{"compound": "near-interface N_O plus H in an a-SiO2/a-InGaZnO4 stack", "system": "a-InGaZnO4 side of interface 2, d = 6.3 Å", "method": "r2SCAN meta-GGA", "remark": "one site in one model; a metastable level in HSE06; the glass itself may hold the carrier; includes a wider rearrangement of the stack; an unsure charge correction; the same calculation in HSE06 missed its lab check", "transition level above valence band of amorphous InGaZnO4 (+2/+1) [eV]": 1.44}
{"compound": "Mg on Ga's site near the interface of amorphous Al2O3 on amorphous InGaZnO4", "system": "0.2 Å into the amorphous InGaZnO4 from interface 2, at a site bonded to 5 O", "method": "TASK", "remark": "one site in one model; the glass itself may hold the carrier; involves a charge at which the stack's own anions bond to each other; the same calculation in HSE06 missed its lab check", "transition level above valence band of amorphous InGaZnO4 (+1/-1) [eV]": 0.55}